Computed values

RPBE at r²SCAN's lattice run on zinc-blende SiGe (space group F-43m), B on Ge's site next to interstitial O, an ordered alloy, charge -1, Cs symmetry finished: defect bond length d_B-O from a single-k-point calculation in the 64-site supercell = 1.415 Å